Calculated properties

At the r²SCAN level, monoclinic KVO2F2 (P21/m) shows a per-atom electron population of the occupied K(3p) states of 6.0, a barycentre of the filled part of the K 3p band referenced to the valence band edge E_v of -10.52 eV, a per-atom electron population of the occupied V(3d) states of 2.8, a barycentre of the filled part of the V 3d band referenced to the valence band edge E_v of -3.42 eV, a per-atom electron population of the occupied O(2p) states of 4.7 and a barycentre of the filled part of the O 2p band referenced to the valence band edge E_v of -2.01 eV.
At the r²SCAN level, Hf3Cu2In3 (P-62m) shows a per-atom electron population of the occupied Hf(5d) states of 3.2, a Hf 5d-band center vs. E_F (occupied states) of -2.08 eV, a per-atom electron population of the occupied Cu(3d) states of 9.6, a Cu 3d-band center vs. E_F (occupied states) of -3.58 eV, a per-atom electron population of the occupied In(5s) states of 1.0 and an In 5s-band center vs. E_F (occupied states) of -6.19 eV.